Computed values

With r²SCAN, we obtain for ordered ScAs0.25P0.75 [Cmmm] an imaginary dielectric function ε2 (interband only) at 0.5 eV of 2.9, an imaginary dielectric function ε2 (interband only) at 0.75 eV of 0.57, an imaginary dielectric function ε2 (interband only) at 1 eV of 4.2, an imaginary dielectric function ε2 (interband only) at 1.25 eV of 16, an imaginary dielectric function ε2 (interband only) at 1.5 eV of 16 and an imaginary dielectric function ε2 (interband only) at 2 eV of 14.